First-principles data

Crystal, Space group, Theory, Result
Nb1 Ru6 Si4 W1, I4/mmm, HSE06, cell volume per atom 13.1 Å^3/atom
Ga1 S1 Sb1 Se2, R3m, r2SCAN+D3(BJ), CBM effective mass 0.22 m₀
BaAl2Se2Te2, Cccm, DD-r2SCANH+SOC, "calculated direct gap E_g,dir 3.948 eV"
Hf1 In1 Zn1 Zr1, I4/mmm, LDA, D(E) averaged from about 0.4 eV below to about 0.4 eV above E_F 0.813 states/eV per atom